Computed values

Q: What does r2SCAN + spin-orbit coupling give for LaMnTeO6 in #15?
A: The magnetic anisotropy constant is 0.98 MJ/m³, the magnetic anisotropy energy is 0.75 meV per magnetic atom, the magnetic anisotropy field is 6.5 T, the magnetic hardness parameter is 2.92, the bound on the energy product is 29 kJ/m³ and the spin magnetisation is 0.38 T.

Q: What does DFT-r2SCAN give for tetragonal SrNbO3?
A: The interband ε2 (3 eV) is 0.56 and the interband ε2 (5 eV) is 1.3.

Q: What does DFT-r2SCAN give for the Mg-Ag-Au compound Mg5AgAu2 in #55?
A: The interband ε2 (3 eV) is 5.0 and the interband ε2 (5 eV) is 2.6.

Task: estimate the DFT-r2SCAN result for Rb2BaAs2O6 in #12.
Answer: energy above hull 77 meV/atom, cohesive energy 4.37 eV/atom and density 4.23 g/cm³

Task: estimate the DFT-r2SCAN result for the Ti-In-Bi compound Ti4InBi in #65.
Answer: shear modulus 33.6 GPa, Young's modulus 90.6 GPa, Poisson ratio 0.35, density 7.52 g/cm³, hydrostatic bulk modulus 100 GPa and universal anisotropy index 16

Q: What does DFT-r2SCAN give for the Ti-Nb-In compound Ti4NbIn5 in #123?
A: The bulk modulus is 100 GPa.

Q: What does DFT-r2SCAN give for the vanadium platinum germanide V2PtGe in #123?
A: The interband ε2 (0.5 eV) is 45, the interband ε2 (0.75 eV) is 36, the interband ε2 (1 eV) is 39, the interband ε2 (1.25 eV) is 31, the interband ε2 (1.5 eV) is 25 and the interband ε2 (2 eV) is 20.

Task: estimate the r2SCAN+rVV10 result for C21H21NO in P1.
Answer: mean Bader charge (C) 0.07 e, mean Bader charge (H) 0.05 e, mean Bader charge (O) -1.22 e and mean Bader charge (N) -1.28 e

Q: What does DFT-r2SCAN give for the Ti-Ni-In compound TiNi6In in #123?
A: The elastic constant (C11) is 263 GPa, the elastic constant (C12) is 158 GPa, the elastic constant (C13) is 158 GPa, the elastic constant (C33) is 257 GPa, the elastic constant (C44) is 119 GPa and the elastic constant (C66) is 124 GPa.

Q: What does DFT-r2SCAN give for the Co-Rh-Ga-Al compound CoRhGaAl in #216?
A: The unscreened plasma energy of free electrons is 4.69 eV, the lowest plasmon is 19.84 eV, the plasmonic quality −ε1/ε2 at 633 nm is 0.19, the sunlight absorbed by an opaque piece is 46 %, the daylight through a 10 nm film is 28 % and the mean interband ε2 from 800 to 2500 nm is 18.

Task: estimate the r2SCAN+rVV10 result for the rubidium terbium selenide RbTbSe2 in #166.
Answer: hole mass (in the ab plane) 0.50 m_e and hole mass (along c) 3.4 m_e

Task: estimate the r2SCAN+rVV10 result for the cesium neodymium actinium selenide Cs3NdAc2Se6 in #12.
Answer: electron density of states mass 1.2 m_e, effective density of conduction states at 300 K 3.2e+19 per cm³, distance to the next conduction band 0.35 eV, hole mass 1.2 m_e, hole density of states mass 2.3 m_e and effective density of valence states at 300 K 8.7e+19 per cm³

Q: What does DFT-r2SCAN give for the Cu-Au-Al compound Cu4AuAl in #12?
A: The formation energy is -0.14 eV per atom.

Q: What does r2SCAN+rVV10 shifted to the HSE06 gap give for C2H3KN8O2 in #2?
A: The refractive index at long wavelengths is 1.80, the electronic permittivity is 3.25, the refractive index at 589 nm is 1.87, the birefringence at long wavelengths is 0.594, the birefringence at 589 nm is 0.706 and the Abbe number is 15.

Task: estimate the DFT-r2SCAN result for the La-Pd compound La3Pd5 in #189.
Answer: interband ε2 (0.5 eV) 83, interband ε2 (0.75 eV) 53, interband ε2 (1 eV) 23, interband ε2 (1.25 eV) 16, interband ε2 (1.5 eV) 13 and interband ε2 (2 eV) 15

Task: estimate the DFT-r2SCAN result for the Hf-Cu-Zn compound Hf6Cu7Zn16 in #225.
Answer: interband ε2 (0.5 eV) 92, interband ε2 (0.75 eV) 53, interband ε2 (1 eV) 48, interband ε2 (1.25 eV) 48, interband ε2 (1.5 eV) 31 and interband ε2 (2 eV) 20

Q: What does DFT-r2SCAN give for Zn in P63/mmc?
A: The reflectance (450 nm) is 84 %, the reflectance (550 nm) is 81 %, the reflectance (633 nm) is 75 % and the reflectance (650 nm) is 74 %.

Task: estimate the DFT-r2SCAN result for the lithium yttrium iridium oxide LiY2IrO6 in #14.
Answer: electron density of states mass 4.9 m_e, effective density of conduction states at 300 K 2.7e+20 per cm³, distance to the next conduction band of its spin 0.00 eV, hole mass 8.0 m_e, hole density of states mass 9.7 m_e and effective density of valence states at 300 K 7.6e+20 per cm³

Q: What does r2SCAN+rVV10 give for C32H26CoF6N4O6 in #2?
A: The electrons per atom (filled shells, N 2p) is 3.2, the band centre from the valence band top (filled shells, N 2p) is -6.23 eV, the electrons per atom (filled shells, H 1s) is 0.6, the band centre from the valence band top (filled shells, H 1s) is -7.37 eV, the electrons per atom (filled shells, Co 3d) is 7.2 and the band centre from the valence band top (filled shells, Co 3d) is -1.82 eV.

Task: estimate the DFT-r2SCAN result for Ba2MoO5 in P1.
Answer: electrons per atom (filled shells, Ba 5p) 5.9, band centre from the valence band top (filled shells, Ba 5p) -10.83 eV, electrons per atom (filled shells, Mo 4d) 3.5, band centre from the valence band top (filled shells, Mo 4d) -5.22 eV, electrons per atom (filled shells, O 2p) 5.0 and band centre from the valence band top (filled shells, O 2p) -2.93 eV

Task: estimate the DFT-r2SCAN result for ordered Hf1.5Ti1.5Al in #47.
Answer: plasma frequency 2.63 eV, rms Fermi velocity 2.34 ×10⁵ m/s, resistivity times mean free path 18.2 ×10⁻¹⁶ Ω m², lowest plasma frequency 2.43 eV, highest plasma frequency 2.73 eV and resistivity times mean free path along best axis 16.8 ×10⁻¹⁶ Ω m²

Task: estimate the r2SCAN+rVV10 result for Cs3Cu3As2 in R-3m.
Answer: electrons per atom (filled shells, Cs 5p) 6.0, band centre from the valence band top (filled shells, Cs 5p) -9.44 eV, electrons per atom (filled shells, Cu 3d) 9.8, band centre from the valence band top (filled shells, Cu 3d) -1.83 eV, electrons per atom (filled shells, As 4s) 1.7 and band centre from the valence band top (filled shells, As 4s) -10.14 eV

Task: estimate the DFT-r2SCAN result for the potassium tantalum tungsten oxide KTaWO6 in #46.
Answer: volume 15.7 Å³ per atom

Q: What does r2SCAN+rVV10 shifted to the HSE06 gap give for Rb12O5F2 in #12?
A: The refractive index at 589 nm (nearly perpendicular to the bc plane) is 1.79, the refractive index at 589 nm (along b) is 1.84 and the refractive index at 589 nm (at 6° from c) is 1.84.